DFT results

IrTeI (space group P3m1) by HSE -> theoretical least direct gap 1.75 eV
monoclinic FeSc2CrN4 (space group C2, #5) by r2SCAN+rVV10 -> largest atomic moment 3.59 μB, magnetisation 0.00 T, lead of parallel spins over the best other order -105 meV per magnetic atom
triclinic BiCuW2O8 (space group P-1, #2) by r²SCAN -> magnetic moment 0.00 μB per atom
monoclinic Na5CoO4F2 (space group C2/c, #15) by r²SCAN -> theoretical least direct gap 1.23 eV
cubic zirconium(I) chloride (ZrCl) (space group P-43m, #215) by HSE -> theoretical band gap 0.00 eV
rhombohedral Be4BO4N (space group R3m, #160) by GGA-PBE -> volume 6.8 Å³ per atom
WMo2BC (space group Cmcm) by r²SCAN -> theoretical band gap 0.00 eV
orthorhombic LuIrGe (space group Pnma, #62) by GGA-PBEsol -> theoretical band gap 0.00 eV
trigonal KCaAu2Sb2 (space group P-3m1, #164) by r2SCAN+rVV10 -> shear modulus 20 GPa, Young's modulus 53 GPa
Zn(OH)F (space group P63mc) by r2SCAN+rVV10 -> theoretical least direct gap 3.55 eV
rhombohedral La2NiTiO6 (space group R-3, #148) by r2SCAN+U -> formation energy -3.24 eV per atom
cubic ScTaFe4 (space group F-43m, #216) by GGA-PBE -> volume 13.6 Å³ per atom